{"formula": "t-phase Hf0.5Zr0.5O2 (P42/nmc) with 6.25% La (cation-site basis) and 1.56% compensating O vacancies (O-site basis)", "case": "stress-free, one quasi-random Hf15Zr15La2O63 cell", "xc": "r2SCAN+rVV10", "remark": "the tetragonal cell is distorted, and is tetragonal only on average; the atoms moved further after the cell was relaxed, which leaves some stress", "cell volume per cation [Å³]": 34.03}
{"formula": "tetragonal (P42/nmc) Hf0.5Zr0.5O2", "case": "clamped to the polar phase's (001) plane at -3% biaxial strain, in its own lowest orientation, one quasi-random Hf16Zr16O64 cell", "xc": "r2SCAN+rVV10", "cell volume per cation [Å³]": 32.59, "mean of the two in-plane normal stresses (positive in tension) [GPa]": -9.1}